{"compound": "lone Cu adatom on the Sn-alloyed Ru(0001) surface, with Sn in 25% of top-layer sites", "method": "transition-state theory on PBEsol", "remark": "not checked against measurements; the added element's arrangement is assumed", "rate constant k_hop(25 °C) per path, easiest direction [s⁻¹]": 150, "rate constant k_hop(100 °C) per path, easiest direction [s⁻¹]": 17000, "rate constant k_hop(250 °C) per path, easiest direction [s⁻¹]": 3.5e+06, "rate constant k_hop(400 °C) per path, easiest direction [s⁻¹]": 6.8e+07}
{"compound": "missing O atom with F added, near the boundary of amorphous HfO2 on amorphous InGa3Zn2O8", "system": "0.2 Å from interface 1 on the amorphous HfO2 side", "method": "HSE06 hybrid DFT", "remark": "one site in one model", "net spin moment of the cell at charge +1 [Bohr magnetons]": 0.00, "nearest-neighbour distance of the F atom (F–Hf), q = +1 [Å]": 2.182, "net atomic charge on the F atom from IAO population analysis, charge state +1 [e]": -0.51}
{"compound": "ZnO in the layered hexagonal phase, with the layers constrained to be flat", "system": "lattice-matched in plane to wurtzite (0001), biaxially strained by -2%", "method": "DFT-LDA", "remark": "not checked against measurements", "relative energy with respect to the wurtzite film [meV per formula unit]": 404.8}
{"compound": "beta-Si3N4 (0001) surface bearing 6.0 NH2 and 6.0 NH per nm²", "system": "etch step (*N)2SiF2 + H(g) → (*N)SiF2• + *NH (H• breaking the Si-N back bond, from the N side; once the site has reacted with 1 HF; the site also has a dative bond to *NH2), 1.50 nm^2 surface supercell", "method": "r2SCAN+rVV10", "change in zero-point energy from the adsorbed state to the transition state [eV]": 0.04, "ZPE correction to ETS (referenced to separated reactants) [eV]": 0.09, "ΔZPE_ads (before reaction) [eV]": 0.06}
{"compound": "amorphous SiO2 bearing 4.1 OH groups per square nanometer", "system": "C atom (in a molecule with no bond to the surface; bonded to O and Ru; C-O 1.17 Å, C-Ru 1.86 Å) of intact adsorbed tricarbonyl(1,3-cyclohexadiene)ruthenium, coverage 0.69 × 10¹⁴ cm⁻²", "method": "HSE06 ΔSCF on r2SCAN+rVV10 geometries", "remark": "not checked against measurements; one small patch, and a learned potential made the glass; the surface is metastable, as it has a lower form", "core-level C 1s binding-energy shift (relative to C bonded to O and Ru in gaseous Ru(chd)(CO)3) [eV]": -0.31}
{"compound": "wurtzite GaN with 8.33% Ca and 8.33% Ti on the cation sublattice", "system": "cell relaxed to zero stress, single Ga40Ca4Ti4N48 SQS, lowest-energy polarization inversion path found with no imposed uniformity, 48 f.u.", "method": "r2SCAN meta-GGA", "remark": "not checked against measurements", "ferroelectric switching energy barrier [meV per formula unit]": 86.9}
{"compound": "hydrogen-covered (111) surface of silicon", "system": "reaction SiH3(g) + H* → SiH4(g) (abstraction by a radical) at a surface Si atom, slab area 1.15 nm² per cell", "method": "HSE06-D3(BJ)//r2SCAN+rVV10", "remark": "not checked against measurements", "adsorption energy E_ads of the reactant (negative = exothermic) [eV]": -0.25, "reaction energy after byproduct desorption, relative to the separated reactants [eV]": -0.56, "energy change on going from infinitely separated reactants to surface-bound products, before any desorb [eV]": -0.78, "energy cost of releasing the product molecule from the surface into the gas phase [eV]": 0.23}
{"compound": "free-standing monolayer h-BN with a four-atom hole (one N and its three neighbours) whose 6 rim atoms are O-substituted, plus one adsorbed Zr atom", "method": "rev-vdW-DF2 on r2SCAN+rVV10 geometries", "remark": "the same calculation in r2SCAN+rVV10 missed its lab check", "binding strength at the deepest site, measured from the isolated atom (positive if bound) [eV]": 1.89, "ΔE_min (ref. adatom on pristine sheet) [eV]": -0.80}
{"compound": "a-InGaZnO (In:Ga:Zn = 2:1:1)", "system": "In atom (bonded to 5 O; 3.81 Å from the defect) at an O vacancy holding two H (charge 0; as two H on metals; the missing O was bonded to 2 In and 2 Zn; nearest metals Zn at 2.0 Å, In at 2.1 Å, In at 2.2 Å, Zn at 2.5 Å and Zn at 3.4 Å)", "method": "LAK on r2SCAN geometries", "remark": "such values missed their lab check, which had only other elements; a learned potential made the glass; the sign means little, as η is near 1", "C_Q(¹¹⁵In) [MHz]": 181}
{"compound": "bare α-Al2O3(0001)", "system": "ordered monolayer of the carboxylic acid C12H24O2 (R-COOH → RCOO* + H*, R = undecyl, H* on a surface anion), 3.41 molecules per nm², 2 per cell", "method": "r2SCAN+rVV10 on rev-vdW-DF2 geometries", "remark": "not checked against measurements", "ΔE_rxn per molecule (vs uncoated surface + gas, negative if favourable) [eV]": -3.21}
{"compound": "polar orthorhombic (Pca21) HfO2 with Te on 3.12% of the cation sites", "system": "stress-free, one quasi-random Hf31TeO64 cell, single domain, axis 1 the long one and 3 along the polarization as counted from fluorite", "method": "HSE06 hybrid DFT", "remark": "not checked against measurements", "C44 [GPa]": 99, "C55 [GPa]": 92, "C66 [GPa]": 131}
{"compound": "baddeleyite (zirconium(IV) oxide)", "system": "complex of a F interstitial defect and a H interstitial defect, ground-state configuration in each charge state", "method": "HSE06 hybrid DFT", "remark": "the pair may not be bound; not checked against measurements", "relaxation volume for q = -2, EF at the VBM [Å^3]": 3.9, "trace of the relaxation volume tensor for q = -2, EF at the CBM [Å^3]": 5.1, "rate of change of the formation energy with equibiaxial tensile strain in (001), charge -2, Fermi level at the top of the valence band [meV/%]": -125, "formation energy strain slope, uniaxial tension ∥ [100], q = -2, EF − E_VBM = 0 [meV/%]": -65}
{"compound": "gas-phase reaction Ta(NEtMe)5 + H2O → Ta(NEtMe)4(OH) + HNEtMe", "method": "transition-state theory on ωB97M-V//PBE0-D3(BJ)", "remark": "not checked against measurements; the reactants first form a complex; the barrier from the reactants' complex may be much higher", "log10 of the effective first-order rate constant in s⁻¹ for 100 Pa of coreactant at 200 °C": 2.2, "log10 of the effective first-order rate constant in s⁻¹ for 100 Pa of coreactant at 300 °C": 2.1, "log10 of the effective first-order rate constant in s⁻¹ for 100 Pa of coreactant at 400 °C": 2.1}
{"compound": "a-InGaZnO (In:Ga:Zn = 1:1:2)", "system": "H atom (neighbours Zn at 1.75 Å (which has 3 O), In at 1.90 Å (4 O); nearest O at 2.97 and 2.99 Å) at an O vacancy holding one H (charge +1; as H on metal; the missing O was bonded to 2 In and 2 Zn; nearest metals Zn at 1.9 Å, In at 2.1 Å, In at 2.5 Å, Zn at 3.0 Å and Ga at 3.4 Å)", "method": "r2SCAN meta-GGA", "remark": "such values missed their lab check, which had only other elements; a learned potential made the glass", "electric quadrupole coupling constant C_Q of the ²H nucleus [MHz]": 0.046, "quadrupolar asymmetry": 0.55}
{"compound": "the aqueous equilibrium [LaF2(H2O)6]⁺ + F⁻ ⇌ [LaF3(H2O)5] + H2O", "method": "r2SCAN-D4/SMD//B3LYP-D4 with no outer waters", "remark": "the same calculation in ωB97M-V/SMD missed its lab check; the method's mean absolute error on like measurements is 8.8 log units", "log₁₀ K_bind (25 °C)": 11.3}
{"compound": "a-InGaZnO (In:Ga:Zn = 1:1:4)", "system": "O atom (bonded to 1 In and 3 Zn; 3.16 Å from the defect) at an O vacancy holding one H (charge +1; as H on metal; the missing O was bonded to 4 Zn; nearest metals Zn at 2.0 Å, Zn at 2.0 Å, Zn at 2.0 Å, Zn at 3.0 Å and Zn at 3.4 Å)", "method": "r2SCAN meta-GGA", "remark": "not checked against measurements; a learned potential made the glass; without the cell's charged background, about 0.2 eV higher per unit of positive charge; with the core hole its sign may differ", "initial-state O 1s core-level binding energy shift relative to the O average in the defect-free film [eV]": 0.06, "initial-state chemical shift of the O 1s XPS binding energy from the same atom's defect-free value [eV]": 0.22}